With r2SCAN, we obtain for H at the Σ9 (221)[1-10] symmetric tilt grain boundary in fcc Ir (substituting on the most open Ir site, one solute atom per 0.89 nm²) (remark: this method missed its lab check; the solute relaxes over 1 Å off that site) a segregation energy relative to an interstitial site in bulk Ir (negative = favorable segregation) of 0.46 eV.